Computed values

Compound & Space group & System & Method & Remark & Result & measured \\
\hline
LaYS3 & P3m1 & - & SCAN & doubtful: it includes the strain energy of another functional's geometry & formation enthalpy -2.38 eV per atom & - \\
calcium fluoride (CaF2) & Pmc21, no. 26 & (010)-oriented surface, slab thickness = 16.7 Å & r2SCAN meta-GGA & - & ionization potential (IP) 8.28 eV & CaF2 (Fm-3m): ionisation energy 11.96 eV (printed as work function, Fermi energy plus half the gap) \\
In2CN & R-3m, no. 166 & (11-20)-oriented surface, slab thickness = 5.0 Å & DFT (PBE) & - & nearest-neighbor distance averaged over all atoms 2.302 Å; film thickness measured between the outermost atomic centers 3.224 Å; min. internuclear distance 2.246 Å & - \\
Al2InScO6 & R3, no. 146 & - & MACE-MPA-0 (machine-learned potential) & - & isotropic shear modulus μ (Hill approximation) 91.13 GPa; modulus of elasticity (Hill average) 235.6 GPa; highest zone-center phonon frequency of the computed cell 662.7 1/cm; energy of mixing ΔE_mix (reference states: InAlO3 and ScAlO3, both in space group R32) 4.225 meV atom⁻¹; ν (Hill average) 0.293; longitudinal sound velocity vl (polycrystalline) 8.006 km s⁻¹ & - \\